DFT results

Q: What does DFT (r2SCAN) give for AlHf3N2(10-10) (No. 194)?
A: The E_surf is 1.8 J/m^2.

Q: What does DFT (r2SCAN) give for Cu2TcBr6 (No. 148)?
A: The largest site-resolved magnetic moment is 2.10 μ_B, the volume magnetization μ_0M is 0.00 T and the energy gain of the FM state over the most stable alternative spin configuration is -16 meV per magnetic atom.

Task: estimate the evGW0 from r2SCAN result for ordered MgSn0.5Ge0.5P2 (No. 82).
Answer: minimum direct band gap (evGW0) 2.53 eV

Task: estimate the DFT (r2SCAN) result for Fe2VSi (No. 225).
Answer: largest site-resolved magnetic moment 1.45 μ_B, volume magnetization μ_0M 0.00 T and Fermi-level spin polarization magnitude 0.00 %